Computed values

Al4Sb3As [#160] | PET-MAD-S 1.6 (machine-learned potential) | incompressibility: 54 GPa
zincblende gallium monophosphide [#216], -1.5% (001) biaxial strain | PBE+rVV10L | computed minimum vertical band gap: 1.743 eV; vs experiment: unstrained GaP (zincblende, F-43m): smallest direct gap 2.78 eV (300 K)
hexagonal zinc telluride [#186], +0.8% uniaxial deformation along [0001] | GGA-PBEsol | mean transverse strain ε_trans: -0.176 %
BeZnS2 [#115] | PET-OMat-S (machine-learned potential) | mean atomic volume: 17.2 Å^3/atom